First-principles data

r2SCAN+U run on MnGe(BO3)2 (space group R-3) finished: elastic constant (C11) = 387 GPa, elastic constant (C12) = 124 GPa, elastic constant (C13) = 91.0 GPa, elastic constant (C33) = 207 GPa, elastic constant (C44) = 56.9 GPa, elastic constant (C14) = 16.7 GPa
DFT (r2SCAN) run on Ga2InRuSc4 (space group R-3m) finished: mean Bader charge (Sc) = 1.43 e, mean Bader charge (Ru) = -2.05 e, mean Bader charge (In) = -1.26 e, mean Bader charge (Ga) = -1.21 e
r2SCAN+U run on Rb2Ni(H2P2O7)2·2H2O (space group P-1) finished: quadrupole coupling size (Ni) = 2.83 MHz, highest NQR line (Ni) = 1.47 MHz
r2SCAN+rVV10 run on C11H16ClNO3 (space group P-1) finished: distance to the next valence band = 0.19 eV